First-principles data

Compound  Space group  Case  Theory  Near-Fermi-level density of states (DOS, window half-width ≈ 0.2 eV) [states/eV per atom]  Energy difference ΔE with respect to the unstrained lattice [meV per atom]  Mean biaxial stress (tension positive) [GPa]
Co2Ag3Al2  C2/m  -0.8% biaxial strain in the (001) plane  GGA-PBEsol  0.648  0.607  -0.865